[r2SCAN+rVV10] ZrCp(NMe2)3 adsorbed on fluorinated bixbyite In2O3(111), with 3.4 bridging F per nm², adsorbed without dissociation, 0.56/nm² (remark: a bond of the surface opens): shortest N-In bond length between adsorbate and surface = 2.34 Å, shortest Zr-F bond length between adsorbate and surface = 2.13 Å, largest Zr-N bond length change, adsorbed minus free molecule = 0.257 Å, largest Zr-C bond length change, adsorbed minus free molecule = -0.070 Å, largest C-N bond length change, adsorbed minus free molecule = 0.041 Å